Task: estimate the r²SCAN result for an O atom (bonded to 1 In, 2 Ga and 1 Zn; 2.49 Å from the defect) at an O vacancy (charge +2; the missing O was bonded to 3 In and 1 Zn; nearest metals In at 2.2 Å, In at 2.3 Å, In at 2.6 Å, Zn at 2.7 Å and Ga at 3.1 Å) in amorphous InGaZnO4 quenched at 3 K/ps (remark: such values missed their lab check; a learned potential made the glass).
Answer: oxygen-17 quadrupolar coupling C_Q -1.38 MHz and ηQ 0.63